Mn2Al in I4/mmm
functional: r2SCAN meta-GGA
density: 5.61 g/cm³
energy above competing phases: 38 meV/atom
cohesive energy: 3.54 eV/atom
states at Fermi level: 0.77 per eV per atom